Computed values

According to r2SCAN meta-GGA, Sb at the Hg position (site 2 of 2) in CuHgSeBr [Pmma] (1 in every 8 substituted) has a calculated widest gap near the Fermi level of 0.560 eV and a calculated gap between filled and empty levels of 0.020 eV.
According to DFT-LDA, a neutral Te vacancy (site 4 of 4) in Mg2Zn5Te7 [Imm2] (28-atom cell, from the pure elements) (remark: doubtful: it includes the strain energy of another functional's geometry) has a defect formation energy of 3.44 eV.
According to HSE03, a Zr8N2O3(110) slab [C2/m] (5.5 Å slab) has a density of states within about 0.2 eV of the Fermi level of 0.650 states/eV per atom.
At the HSE06 hybrid DFT level, MgIn2As2 [P63/mmc] shows a density of states within about 0.2 eV of the Fermi level of 0.046 states/eV per atom.